Relaxed structures from a DFT study of the Ga vacancy at the Ga core of the 90° Shockley partial in GaSb (F-43m)

They can include metastable forms and reference structures, such as a clean host or a free molecule. Learned potentials proposed many of the starting structures, and made any amorphous part.

The defect in the dipole's cell (Ga287Sb288, charge -3), relaxed in r2SCAN:
575
Lattice="21.2393 -21.3152 0.0118 23.7565 21.3152 -0.032 0 0 17.3492" pbc="T T T"
Sb 22.129 -18.213 0.031
Ga 24.603 -17.317 0.031
Sb 24.488 -14.662 0.018
Sb 16.973 -14.645 0.023
Ga 19.48 -13.752 0.024
Ga 26.952 -13.733 0.011
Sb 11.883 -11.11 0.027
Sb 19.442 -11.089 0.014
Sb 26.906 -11.096 0.002
Ga 21.95 -10.202 0.009
Sb 21.975 -7.544 0.004
Ga 31.873 -6.791 0.012
Ga 24.481 -6.652 -0.002
Ga 9.323 -6.615 0.024
Ga 16.981 -6.607 0.002
Sb 31.914 -4.179 0.01
Sb 24.593 -3.995 -0.004
Sb 39.175 -4.039 0.027
Sb 9.254 -3.943 0.03
Ga 4.16 -3.107 0.032
Ga 27.098 -3.09 -0.01
Sb 41.31 -0.462 0.019
Sb 38.341 3.05 0.015
Sb 8.288 3.108 0.006
Sb 22.833 3.097 -0.013
Ga 33.073 3.845 0.03
Ga 25.363 3.995 -0.01
Ga 40.831 4.005 0.008
Sb 33.101 6.558 0.005
Sb 18.046 6.66 -0.016
Sb 25.496 6.657 -0.007
Ga 28.023 7.535 -0.001
Ga 35.626 7.504 0.003
Ga 20.526 7.552 -0.015
Sb 20.566 10.206 -0.008
Sb 28.067 10.204 -0.002
Ga 15.61 11.069 0.009
Ga 23.053 11.105 -0.011
Ga 30.588 11.091 0.011
Sb 15.572 13.706 0.043
Sb 23.022 13.762 -0.01
Sb 30.571 13.767 0.001
Ga 18.032 14.631 0
Ga 25.516 14.652 -0.008
Sb 25.419 17.311 -0.008
Ga 20.386 18.198 -0.001
Ga 34.359 -3.251 0.07
Sb 3.809 -0.449 0.127
Ga 1.262 0.446 0.056
Ga 8.746 0.444 0.126
Ga 38.766 0.384 0.122
Ga 12.126 0.707 1.836
Sb 16.012 -0.265 1.907
Sb 13.252 -3.878 2.035
Ga 14.423 4.058 2.027
Sb 30.635 -11.089 2.142
Ga 13.171 -6.559 2.11
Ga 15.85 -2.914 2.134
Sb 31.076 -0.496 2.128
Ga 18.603 0.43 2.113
Ga 26.2 0.457 2.122
Sb 19.086 3.083 2.115
Sb 11.881 3.303 2.086
Ga 21.588 3.981 2.146
Ga 7.047 4.057 2.145
Sb 14.36 6.695 2.145
Ga 9.426 7.601 2.101
Sb 18.391 -18.201 2.195
Ga 20.877 -17.3 2.197
Sb 20.756 -14.645 2.187
Sb 28.201 -14.619 2.163
Ga 15.657 -13.796 2.191
Ga 23.246 -13.757 2.183
Sb 15.653 -11.107 2.178
Sb 23.199 -11.102 2.174
Ga 33.143 -10.283 2.156
Ga 10.621 -10.177 2.197
Ga 18.175 -10.199 2.184
Ga 25.688 -10.203 2.174
Sb 33.124 -7.663 2.159
Sb 25.705 -7.553 2.166
Sb 10.635 -7.48 2.19
Sb 18.206 -7.528 2.182
Ga 28.198 -6.67 2.156
Ga 35.57 -6.707 2.218
Ga 20.732 -6.646 2.174
Sb 5.472 -3.969 2.206
Sb 20.842 -3.986 2.171
Sb 28.29 -4.018 2.151
Ga 30.785 -3.15 2.152
Ga 23.369 -3.093 2.162
Ga 7.984 -3.023 2.237
Ga 37.992 -3.037 2.188
Sb 37.333 -0.48 2.167
Sb 23.659 -0.441 2.159
Ga 42.54 0.459 2.16
Sb 34.326 2.957 2.234
Sb 4.612 3.099 2.189
Sb 26.619 3.099 2.151
Ga 36.957 3.844 2.183
Ga 29.202 3.951 2.154
Sb 21.745 6.644 2.152
Sb 29.292 6.628 2.161
Sb 36.892 6.557 2.166
Ga 24.246 7.55 2.157
Ga 31.845 7.474 2.186
Ga 16.84 7.557 2.15
Sb 16.848 10.194 2.17
Sb 24.3 10.214 2.159
Sb 31.87 10.176 2.174
Ga 19.324 11.094 2.158
Ga 26.807 11.108 2.162
Sb 19.285 13.743 2.16
Sb 26.792 13.775 2.164
Ga 21.761 14.641 2.159
Ga 29.303 14.678 2.171
Sb 21.655 17.291 2.156
Ga 24.125 18.191 2.157
Sb 23.805 20.851 2.172
Sb 35.566 -4.07 2.258
Ga 5.13 0.458 2.274
Sb 7.736 -0.352 2.442
Ga 33.678 0.34 2.387
Sb 12.703 -0.458 4.132
Ga 38.815 0.402 4.144
Ga 12.046 -3.057 4.249
Ga 29.848 0.411 4.25
Ga 26.966 -13.765 4.346
Sb 19.45 -11.098 4.344
Sb 26.912 -11.12 4.337
Ga 14.394 -10.167 4.338
Ga 21.956 -10.21 4.342
Ga 29.392 -10.244 4.317
Sb 21.984 -7.553 4.334
Sb 29.383 -7.614 4.321
Sb 14.412 -7.474 4.314
Ga 31.883 -6.837 4.318
Ga 24.485 -6.654 4.333
Ga 16.953 -6.59 4.345
Sb 31.881 -4.226 4.3
Sb 24.596 -4.001 4.323
Sb 39.208 -4.037 4.326
Sb 17.024 -3.918 4.328
Ga 19.59 -3.07 4.332
Ga 27.102 -3.111 4.317
Sb 27.351 -0.458 4.309
Sb 41.354 -0.456 4.321
Sb 19.838 -0.415 4.324
Ga 15.272 0.407 4.32
Ga 1.272 0.454 4.348
Ga 22.409 0.453 4.326
Sb 30.433 3.032 4.342
Sb 15.434 3.095 4.283
Sb 22.829 3.098 4.312
Sb 38.354 3.055 4.333
Ga 17.924 3.975 4.302
Ga 25.365 3.996 4.312
Ga 40.844 4.004 4.323
Ga 10.657 4.166 4.298
Sb 18.031 6.634 4.321
Sb 25.501 6.663 4.32
Sb 10.657 6.781 4.275
Ga 20.517 7.533 4.32
Ga 28.029 7.548 4.32
Ga 35.629 7.492 4.337
Ga 13.155 7.583 4.312
Sb 13.134 10.21 4.328
Sb 20.557 10.188 4.322
Sb 28.082 10.223 4.326
Ga 15.619 11.073 4.334
Ga 23.045 11.091 4.328
Ga 30.608 11.123 4.331
Sb 15.59 13.705 4.345
Sb 23.013 13.748 4.328
Sb 30.616 13.814 4.333
Ga 18.049 14.633 4.329
Ga 25.504 14.639 4.33
Sb 25.396 17.296 4.328
Ga 20.417 18.201 4.327
Sb 22.136 -18.208 4.365
Ga 24.611 -17.308 4.368
Sb 16.982 -14.651 4.352
Sb 24.489 -14.658 4.353
Ga 19.488 -13.758 4.353
Sb 11.881 -11.12 4.36
Ga 9.382 -6.527 4.368
Sb 9.39 -3.819 4.381
Ga 4.126 -3.119 4.362
Sb 3.787 -0.457 4.37
Sb 8.212 3.231 4.355
Ga 33.076 3.838 4.407
Sb 33.097 6.551 4.382
Ga 34.3 -3.284 4.455
Ga 8.814 0.669 4.745
Sb 33.862 -0.692 4.926
Ga 11.059 0.664 5.829
Sb 31.217 -0.65 6.242
Sb 37.776 -0.471 6.407
Sb 11.83 3.161 6.409
Sb 18.377 -18.204 6.532
Ga 20.869 -17.309 6.535
Sb 20.751 -14.652 6.525
Sb 28.194 -14.609 6.534
Ga 15.707 -13.751 6.518
Ga 23.245 -13.764 6.524
Sb 15.678 -11.079 6.503
Sb 23.198 -11.108 6.513
Sb 30.635 -11.081 6.491
Ga 10.622 -10.182 6.527
Ga 18.198 -10.195 6.509
Ga 25.687 -10.211 6.504
Ga 33.131 -10.246 6.505
Sb 25.705 -7.562 6.5
Sb 33.12 -7.619 6.51
Sb 10.633 -7.486 6.535
Sb 18.226 -7.533 6.494
Ga 35.608 -6.781 6.541
Ga 28.199 -6.691 6.492
Ga 13.171 -6.571 6.509
Ga 20.748 -6.648 6.498
Sb 5.428 -4.012 6.526
Sb 20.864 -3.99 6.48
Sb 28.271 -4.049 6.488
Sb 13.22 -3.883 6.506
Ga 30.768 -3.244 6.453
Ga 7.92 -3.059 6.534
Ga 23.389 -3.095 6.49
Ga 37.983 -3.139 6.49
Ga 15.82 -3.012 6.541
Sb 23.683 -0.442 6.473
Ga 26.201 0.472 6.479
Ga 42.569 0.461 6.479
Sb 4.599 3.112 6.534
Sb 19.113 3.09 6.49
Sb 26.603 3.113 6.487
Ga 14.323 4.017 6.466
Ga 21.623 3.982 6.488
Ga 29.167 3.985 6.477
Ga 37.06 3.969 6.511
Ga 7.043 4.07 6.548
Sb 21.749 6.647 6.492
Sb 36.956 6.642 6.504
Sb 14.336 6.662 6.48
Sb 29.276 6.654 6.495
Ga 16.823 7.536 6.487
Ga 24.254 7.54 6.492
Ga 31.82 7.52 6.514
Ga 9.428 7.603 6.464
Sb 16.842 10.181 6.499
Sb 24.297 10.202 6.496
Sb 31.859 10.206 6.507
Ga 19.325 11.074 6.49
Ga 26.804 11.087 6.498
Sb 19.295 13.721 6.484
Sb 26.775 13.75 6.498
Ga 21.766 14.642 6.498
Ga 29.28 14.642 6.498
Sb 21.67 17.297 6.495
Ga 24.141 18.202 6.503
Sb 23.863 20.87 6.513
Sb 35.582 -4.155 6.574
Sb 7.342 -0.44 6.648
Ga 4.866 0.449 6.59
Ga 18.66 0.444 6.562
Sb 34.537 3.034 6.588
Sb 16.059 -0.351 6.728
Ga 35.313 0.46 6.815
Sb 11.056 -0.42 8.296
Ga 30.111 0.434 8.523
Sb 39.216 -4.086 8.642
Ga 11.719 -3.02 8.578
Sb 20.013 -0.459 8.65
Sb 27.52 -0.451 8.574
Ga 38.912 0.415 8.597
Sb 30.471 3.079 8.621
Ga 10.692 4.097 8.592
Sb 10.652 6.725 8.62
Ga 13.14 7.566 8.647
Sb 22.13 -18.208 8.711
Ga 24.602 -17.307 8.71
Sb 16.979 -14.644 8.695
Sb 24.495 -14.649 8.696
Ga 19.489 -13.755 8.695
Ga 26.961 -13.714 8.691
Sb 11.884 -11.108 8.7
Sb 19.45 -11.094 8.683
Sb 26.926 -11.071 8.678
Ga 14.408 -10.202 8.677
Ga 21.958 -10.203 8.68
Ga 29.414 -10.187 8.657
Sb 14.449 -7.525 8.654
Sb 21.987 -7.543 8.671
Sb 29.43 -7.546 8.665
Ga 16.989 -6.651 8.672
Ga 31.929 -6.694 8.674
Ga 9.304 -6.63 8.703
Ga 24.494 -6.649 8.669
Sb 9.216 -3.964 8.713
Sb 17.106 -3.993 8.657
Sb 24.612 -3.988 8.66
Sb 31.972 -4.045 8.669
Ga 4.153 -3.111 8.714
Ga 19.657 -3.107 8.664
Ga 27.125 -3.094 8.655
Sb 41.414 -0.462 8.664
Ga 22.526 0.454 8.656
Sb 8.276 3.107 8.684
Sb 22.85 3.104 8.662
Sb 38.358 3.051 8.684
Sb 15.519 3.237 8.677
Ga 33.082 3.897 8.692
Ga 25.379 3.999 8.665
Ga 40.852 4.009 8.679
Ga 17.999 4.058 8.663
Sb 33.098 6.593 8.673
Sb 18.063 6.694 8.663
Sb 25.498 6.66 8.668
Ga 28.024 7.531 8.674
Ga 35.632 7.51 8.667
Ga 20.548 7.569 8.663
Sb 13.128 10.192 8.65
Sb 20.57 10.218 8.667
Sb 28.063 10.199 8.673
Ga 15.618 11.048 8.675
Ga 23.06 11.106 8.666
Ga 30.581 11.084 8.681
Sb 15.593 13.679 8.699
Sb 23.024 13.761 8.669
Sb 30.556 13.756 8.676
Ga 18.06 14.59 8.652
Ga 25.517 14.65 8.671
Sb 25.416 17.307 8.674
Ga 20.416 18.186 8.663
Ga 34.48 -3.265 8.792
Sb 3.805 -0.452 8.818
Ga 8.585 0.424 8.804
Ga 1.273 0.451 8.755
Ga 14.938 0.678 9.001
Sb 35.016 -0.684 9.237
Ga 12.676 0.669 10.066
Sb 37.598 -0.648 10.631
Sb 13.241 -3.857 10.699
Sb 11.894 3.165 10.723
Sb 28.197 -14.622 10.842
Sb 23.205 -11.096 10.849
Sb 30.628 -11.084 10.819
Ga 33.13 -10.274 10.829
Ga 25.694 -10.193 10.849
Sb 33.113 -7.65 10.831
Sb 25.717 -7.541 10.84
Ga 20.746 -6.657 10.844
Ga 28.211 -6.652 10.832
Ga 13.181 -6.547 10.782
Sb 20.875 -3.996 10.844
Sb 28.31 -3.998 10.831
Ga 38.014 -3.258 10.831
Ga 23.402 -3.091 10.832
Ga 30.813 -3.14 10.847
Ga 15.881 -3.048 10.809
Sb 31.079 -0.48 10.788
Sb 23.753 -0.443 10.818
Ga 18.909 0.447 10.846
Ga 26.315 0.45 10.79
Sb 19.146 3.108 10.837
Sb 26.641 3.102 10.824
Ga 36.934 3.845 10.836
Ga 29.22 3.941 10.839
Ga 21.641 4.002 10.836
Ga 7.041 4.052 10.822
Ga 14.313 4.146 10.827
Sb 29.301 6.624 10.834
Sb 36.887 6.559 10.834
Sb 21.758 6.662 10.836
Sb 14.361 6.757 10.837
Ga 9.419 7.606 10.78
Ga 16.855 7.565 10.842
Ga 24.26 7.557 10.838
Sb 16.857 10.197 10.845
Sb 24.303 10.218 10.84
Sb 31.871 10.192 10.847
Ga 19.331 11.098 10.839
Ga 26.81 11.107 10.841
Sb 19.289 13.744 10.841
Sb 26.789 13.772 10.844
Ga 21.765 14.64 10.839
Sb 21.657 17.291 10.837
Ga 24.127 18.193 10.841
Sb 18.396 -18.197 10.873
Ga 20.884 -17.296 10.879
Sb 20.758 -14.642 10.865
Ga 15.658 -13.802 10.863
Ga 23.249 -13.752 10.861
Sb 15.655 -11.113 10.855
Ga 10.626 -10.169 10.872
Ga 18.182 -10.216 10.854
Sb 10.641 -7.471 10.863
Sb 18.22 -7.547 10.853
Ga 35.598 -6.829 10.905
Sb 5.463 -3.977 10.888
Ga 7.97 -3.03 10.93
Sb 16.421 -0.431 10.872
Ga 42.538 0.466 10.855
Sb 34.282 3.011 10.913
Sb 4.605 3.099 10.869
Ga 31.844 7.495 10.862
Ga 29.299 14.672 10.851
Sb 23.806 20.855 10.872
Sb 35.584 -4.212 10.966
Ga 5.1 0.456 10.974
Sb 7.685 -0.366 11.147
Ga 33.557 0.435 11.106
Sb 12.751 -0.383 12.582
Ga 12.099 -2.964 12.93
Ga 38.66 0.433 12.948
Ga 10.686 4.128 12.911
Sb 10.664 6.753 12.927
Sb 22.137 -18.207 13.049
Ga 24.612 -17.307 13.048
Sb 16.971 -14.659 13.029
Sb 24.488 -14.656 13.032
Ga 19.481 -13.763 13.03
Ga 26.966 -13.762 13.023
Sb 11.886 -11.111 13.033
Sb 19.447 -11.101 13.023
Sb 26.912 -11.114 13.014
Ga 14.396 -10.156 13.012
Ga 21.955 -10.211 13.018
Ga 29.392 -10.232 12.996
Sb 21.987 -7.551 13.012
Sb 29.385 -7.599 13.001
Sb 14.418 -7.463 12.988
Ga 31.884 -6.809 12.998
Ga 16.969 -6.609 13.014
Ga 24.49 -6.648 13.007
Ga 9.397 -6.507 13.043
Sb 31.903 -4.192 13.001
Sb 39.205 -4.055 13.043
Sb 24.611 -3.992 13.004
Sb 17.062 -3.948 13.022
Sb 9.431 -3.796 13.047
Ga 4.126 -3.12 13.048
Ga 19.626 -3.081 13.002
Ga 27.118 -3.092 13.002
Sb 41.244 -0.462 12.955
Sb 27.436 -0.447 13.01
Ga 29.985 0.38 13.047
Ga 22.53 0.451 13.006
Sb 30.447 3.036 13.036
Sb 15.445 3.08 12.959
Sb 22.86 3.105 13.002
Sb 38.315 3.084 13.001
Sb 8.228 3.22 13.021
Ga 17.924 3.975 13.013
Ga 25.39 3.996 12.997
Ga 40.838 3.993 12.998
Sb 18.037 6.636 13.007
Sb 25.515 6.664 12.998
Ga 20.52 7.54 13.006
Ga 28.042 7.547 12.999
Ga 35.631 7.502 13.013
Ga 13.146 7.597 13.009
Sb 13.125 10.219 13.003
Sb 20.556 10.197 13.008
Sb 28.091 10.224 13.002
Ga 15.623 11.042 13.022
Ga 23.045 11.095 13.009
Ga 30.615 11.131 13.012
Sb 23.01 13.753 13.012
Sb 30.629 13.823 13.009
Ga 18.049 14.614 13.018
Ga 25.503 14.641 13.01
Sb 25.394 17.299 13.012
Ga 20.406 18.201 13.002
Ga 34.342 -3.274 13.108
Sb 3.788 -0.457 13.086
Sb 19.997 -0.436 13.061
Ga 15.277 0.377 13.096
Ga 1.263 0.452 13.06
Ga 33.056 3.894 13.101
Sb 33.094 6.589 13.059
Sb 15.6 13.664 13.053
Ga 8.839 0.657 13.409
Sb 33.928 -0.683 13.464
Ga 11.156 0.736 14.353
Sb 11.878 3.204 15.049
Sb 31.321 -0.65 15.115
Sb 14.347 6.642 15.15
Ga 9.437 7.582 15.119
Sb 18.359 -18.207 15.21
Ga 20.858 -17.313 15.211
Sb 20.741 -14.655 15.204
Sb 28.2 -14.615 15.206
Ga 23.237 -13.766 15.2
Ga 15.705 -13.743 15.197
Sb 15.677 -11.071 15.178
Sb 23.192 -11.108 15.19
Sb 30.633 -11.099 15.158
Ga 33.125 -10.253 15.181
Ga 10.628 -10.173 15.204
Ga 18.196 -10.187 15.188
Ga 25.682 -10.209 15.178
Sb 25.7 -7.558 15.177
Sb 33.103 -7.632 15.187
Sb 10.65 -7.473 15.205
Sb 18.224 -7.525 15.18
Ga 35.588 -6.789 15.222
Ga 28.193 -6.678 15.171
Ga 20.746 -6.644 15.177
Ga 13.182 -6.53 15.177
Sb 5.449 -4.005 15.201
Sb 20.861 -3.988 15.174
Sb 28.274 -4.032 15.176
Sb 13.271 -3.841 15.169
Ga 30.78 -3.239 15.177
Ga 37.943 -3.16 15.202
Ga 7.951 -3.064 15.198
Ga 23.387 -3.095 15.17
Ga 15.873 -2.894 15.184
Sb 37.7 -0.498 15.205
Sb 23.706 -0.446 15.183
Ga 18.628 0.423 15.19
Ga 42.455 0.446 15.168
Ga 26.218 0.465 15.167
Sb 34.525 3.048 15.237
Sb 4.614 3.111 15.207
Sb 19.104 3.079 15.19
Sb 26.613 3.109 15.174
Ga 14.407 3.986 15.209
Ga 21.604 3.98 15.165
Ga 29.178 3.981 15.177
Ga 37.037 3.984 15.206
Ga 7.058 4.065 15.21
Sb 21.753 6.644 15.169
Sb 29.283 6.651 15.177
Sb 36.954 6.653 15.182
Ga 16.82 7.541 15.175
Ga 24.256 7.541 15.167
Ga 31.823 7.525 15.208
Sb 16.843 10.182 15.192
Sb 24.301 10.203 15.172
Sb 31.866 10.212 15.189
Ga 19.32 11.086 15.177
Ga 26.809 11.09 15.172
Sb 19.283 13.737 15.187
Sb 26.784 13.755 15.173
Ga 29.291 14.648 15.173
Ga 21.755 14.652 15.177
Sb 21.652 17.309 15.18
Ga 24.126 18.207 15.18
Sb 23.787 20.868 15.185
Sb 35.545 -4.169 15.258
Ga 4.93 0.454 15.282
Sb 7.428 -0.438 15.356
Ga 35.261 0.471 15.391
Sb 16.051 -0.256 15.509
Sb 11.307 -0.368 16.929
Ga 30.016 0.392 17.232
Ga 10.691 4.104 17.225
Ga 29.392 -10.234 17.327
Sb 29.383 -7.603 17.337
Sb 14.448 -7.511 17.323
Sb 17.07 -3.95 17.338
Ga 19.62 -3.083 17.342
Ga 11.778 -3.017 17.265
Sb 33.909 -0.673 17.305
Sb 19.934 -0.435 17.337
Sb 27.442 -0.447 17.308
Ga 22.457 0.45 17.335
Sb 15.495 2.856 17.309
Sb 30.452 3.043 17.32
Ga 17.834 4.021 17.32
Sb 10.665 6.731 17.287
Ga 13.16 7.556 17.312
Sb 13.131 10.184 17.323
Ga 14.404 -10.189 17.351
